Computed values

monoclinic hafnium(IV) oxide (space group P2₁/c), (Y_Hf–Hᵢ) defect complex, charge -1, spin 1/2, about C1 symmetry, nucleus: O with 4 Hf at 2.12 to 2.29 Å, 2.13 Å from the atom with the most spin by DD-PBE0 on HSE06 geometries (remark: this charge is never the stable one) -> isotropic ¹⁷O hyperfine coupling a -2.60 MHz, axial ¹⁷O hyperfine coupling b (A∥ = a + 2b) -6.99 MHz, quadrupole coupling eQVzz/h of ¹⁷O -0.37 MHz, net spin on the atom (in its Voronoi cell) 0.087 electrons